DFT results

With r2SCAN+rVV10, we obtain for orthorhombic GdScO3 a formation energy of -3.88 eV/atom. With DFT-r2SCAN, we obtain for a (103)-oriented surface of La2Au5Ge3 in P4mm, No. 99 a surface energy of 0.79 J/m2. Calculations on SrTbF5 in P21/c, No. 14 with DFT-r2SCAN (remark: 4f moments left out) yield a magnetic moment of 0.00 μB/atom. With r2SCAN+rVV10, we obtain for Y3AlO6 in Cmc21, No. 36 a density of 5.00 g/cm³, an energy above competing phases of 21 meV/atom and a cohesive energy of 7.18 eV/atom. With G0W0@r2SCAN, we obtain for Mg2SnO4 in Imma, No. 74 a computed band gap by G0W0 of 4.29 eV. Calculations on a (210)-oriented surface of LuAl31Sb16P16 in C2, No. 5 with DFT-r2SCAN yield a surface energy of 0.78 J/m2. Calculations on CaAl4 in I4/mmm, No. 139 with DFT-r2SCAN yield a computed band gap of 0.00 eV. With DFT-HSE06, we obtain for LiC5H3O4N2·H2O in P1 a computed least direct gap of 4.38 eV, a density of 1.54 g/cm³ and an energy above competing phases of 82 meV/atom.